r2SCAN meta-GGA gives Mn17Fe12 (I-43m) a ΔHf of 0.11 eV per atom.

r2SCAN + spin-orbit coupling gives Cd2ZrSnO6 (R3) a spin-orbit-induced spin splitting in the valence band of 0.00 meV and a conduction-band spin splitting of 0.00 meV.